Computed values

bixbyite indium sesquioxide in Ia-3, cubic, Zn–Al defect pair (Zn_In–Al_In), charge 0, spin 1/2, on the In site with 6 O at a mean 2.18 Å and the In site with 6 O at a mean 2.19 Å, about C1 symmetry, nucleus: In with 6 O at 2.13 to 2.35 Å, 2.35 Å from the atom with the most spin by HSE (remark: a lower, rearranged state exists; the isotropic part lacks core polarization) => indium-115 isotropic HFC constant -39.7 MHz, b(¹¹⁵In) (A∥ = a + 2b) -2.16 MHz